crystal; space group; system; theory; result
Ag5Pt5Sr2; Pmmm; Li substitutional on Ag (12-fold site), 1 in 10; SOGGA; N(E) within ~0.4 eV of E_F 0.391 states/eV per atom
Ru2Cl5I; Amm2; neutral missing Ru atom, 32-atom cell; r²SCAN+SOC; N(E) within ~0.4 eV of E_F 0.769 states/eV per atom
alpha-tin monoxide; P4/nmm; Ag substitutional on Sn, 1 in 16; AM05; N(E) within ~0.4 eV of E_F 0.105 states/eV per atom
AuCo2Si4; R-3m; Li substitutional on Au, 1 in 4; vdW-DF3-opt2; N(E) within ~0.4 eV of E_F 0.387 states/eV per atom
Fe5Hf; F-43m; Ti substitutional on Hf, 1 in 4; DFT (PBEsol); "N(E) within ~0.4 eV of E_F 0.970 states/eV per atom; near-E_F spin polarization -24.10 %; total magnetization of the cell 39.22 μB; highest spin moment of any atom 2.819 μB"
Rh3MgB; Amm2; neutral interstitial B, 30-atom cell; r2SCAN meta-GGA; N(E) within ~0.4 eV of E_F 0.568 states/eV per atom
MgZr3N; Pmmm; O substituting for N, 1 in 6; DFT (PBEsol); N(E) within ~0.4 eV of E_F 0.631 states/eV per atom
La4Pt3Cu; Pmm2; -; BEEF-vdW; N(E) within ~0.4 eV of E_F 0.841 states/eV per atom